Calculated properties

* pristine monoclinic HfO2(001), Cl atom (bonded to Al, and to 2 Hf of the surface; Cl-Al 2.39 Å, Cl-surface Hf 2.53 to 2.80 Å) of intact adsorbed AlCl3, adsorbate coverage of 0.95 per nm²: HSE06 ΔSCF on r2SCAN+rVV10 geometries (remark: not checked against measurements; the surface is metastable, as it has a lower form; at best metastable, as a reacted form is lower) core-level Cl 2p3/2 binding-energy shift (relative to Cl bonded to Al in gaseous AlCl3) -1.65 eV
* amorphous In-Ga oxide (In:Ga = 2:1), O atom (bonded to 3 In and 1 Ga at 1.88 to 2.42 Å), defect-free, quenched sample 6: HSE06 on r2SCAN geometries (remark: such values missed their lab check; a learned potential made the glass) quadrupole coupling C_Q of ¹⁷O 2.44 MHz
* tetragonal (P42/nmc) ZrO2 with Mg on 3.12% of the cation sites and W on 3.12% of the cation sites, stress-free, one quasi-random Zr30MgWO64 cell: DFT (r2SCAN) (remark: not checked against measurements) calculated band gap (counting any defect levels) 3.51 eV
* hexagonal lanthanum oxide (P-3m1, no. 164), Al-on-La substitution next to the O vacancy (AlLa–VO), charge -1, spin 1/2, on the O site with 4 La at a mean 2.39 Å, about Cs symmetry, nucleus: La with 6 O at 2.35 to 2.86 Å, 3.83 Å from the atom with the most spin: PBEsol on HSE06 geometries (remark: hardly checked against measurements for such a metal; the orbital term is left out, and may be large; the isotropic part lacks core polarization) isotropic ¹³⁹La hyperfine coupling a 127 MHz, axial ¹³⁹La hyperfine coupling b (A∥ = a + 2b) 6.46 MHz
* amorphous multicomponent oxide with In, Ga and Zn cations in a mole ratio of 3:2:1, O atom (bonded to 2 In, 1 Ga and 1 Zn at 1.94 to 2.20 Å), no defects, quench #3: DFT (r2SCAN) (remark: such values missed their lab check; a learned potential made the glass) quadrupole coupling C_Q of ¹⁷O -2.72 MHz, field-gradient asymmetry η 0.79
* zinc blende AlN with Ga on 12.5% of the cation sites and Lu on 12.5% of the cation sites, stress-free, one quasi-random Al36Ga6Lu6N48 cell: DFT (r2SCAN) (remark: not checked against measurements) energy relative to the wurtzite phase 48.9 meV per formula unit
* Si-O bond cleavage in Si(OH)3-OH by H3PO4 in aqueous solution, 1 M etchant, 2 more waters treated explicitly, associative channel, distinct from the lowest-lying path found: PBE0-D3(BJ)/SMD//B3LYP-D4 (remark: this method missed its lab check) Gibbs energy barrier at 25 °C (largest rise from the reactants or any minimum reached first) 50.4 kJ/mol
* P42/nmc tetragonal ZrO2, Nd on 6.25% of cation sites, compensating O vacancies on 1.56% of O sites, +2% biaxial strain relative to the polar phase's (111) plane, lowest-energy orientation for this phase, one Zr30Nd2O63 SQS cell: DFT-LDA (remark: not checked against measurements; the tetragonal cell is distorted, and is tetragonal only on average) shortest edge of the pseudocubic cell 5.093 Å, middle edge of the pseudocubic cell 5.101 Å, longest edge of the pseudocubic cell 5.190 Å
* gaseous Sn(NEtMe), name: (ethylmethylamido)tin: binary-encounter-Bethe (BEB) theory on G0W0 levels//ωB97X-D3(BJ) (remark: not checked against measurements) total electron-impact ionization cross section at 50 eV 16.2 Å², total electron-impact ionization cross section at 70 eV 16.5 Å², total electron-impact ionization cross section at 100 eV 15.6 Å², total electron-impact ionization cross section at 200 eV 11.9 Å², total electron-impact ionization cross section at 500 eV 6.75 Å², total electron-impact ionization cross section at 1000 eV 4.04 Å²
* Ti2CN (I41/amd), Ca on Ti's site, an ordered alloy: optB86b-vdW on r2SCAN geometries (remark: not checked against measurements) solution energy (against bulk Ca and bulk Ti) 3.44 eV
* amorphous Ga-Zn mixed oxide with a molar Ga-to-Zn ratio of 1:1, O atom (bonded to 2 Ga and 1 Zn; 3.23 Å from the defect) at interstitial H (charge -1; as a hydroxyl; nearest metals Zn at 2.5 Å, Ga at 2.6 Å, Ga at 2.6 Å, Zn at 2.7 Å and Zn at 2.9 Å): HSE06 on r2SCAN geometries (remark: such values missed their lab check; a learned potential made the glass; metals trap two of the electrons) quadrupole coupling C_Q of ¹⁷O 4.35 MHz
* rhenium (P63/mmc, no. 194), Pd on a lattice site (PdRe): RPBE on r2SCAN geometries (remark: not checked against measurements) solution energy (against bulk Pd) 0.14 eV
* a single Sb adatom on bare AlN(10-10): rev-vdW-DF2 (remark: the same calculation in r2SCAN+rVV10 missed its lab check on barriers) hopping diffusion barrier in the easiest direction 0.585 eV
* amorphous multicomponent oxide with In, Ga and Zn cations in a mole ratio of 3:1:1, O atom (bonded to 2 In and 2 Ga; 2.78 Å from the defect) at an O vacancy holding one H (charge +1; as H on metal; the missing O was bonded to 1 In and 2 Ga; nearest metals Ga at 1.9 Å, Ga at 2.2 Å, In at 2.8 Å, In at 3.4 Å and In at 3.5 Å): LAK on r2SCAN geometries (remark: such values missed their lab check; a learned potential made the glass) quadrupole coupling C_Q of ¹⁷O 2.69 MHz
* TiAlN2 (I41/amd), Cl trapped at a vacancy of Al, Cl next to 6 N and 3 Ti and 1 Al, one Ti atom moved from its own site to a site of Al, including the vacancy's formation, Cl taken from HCl with release of H2, removed Al referred to the pure element: DFT (r2SCAN) (remark: not checked against measurements) solution energy (without zero-point energy) 7.85 eV, solution energy (with zero-point energy) 7.87 eV
* molybdenite (molybdenum disulfide) (P63/mmc, no. 194), C-on-S substitution next to the S vacancy (CS–VS), 2H, exp. lattice, Q = -1, Cs symmetry, only slightly lower than C3v: DFT (PBEsol) mean distance from C to 3 Mo neighbours (for the defect's C) 1.965 Å